SnSi2GeO8 (C2)
functional: DFT-LDA
conduction-band effective mass: 0.54 m0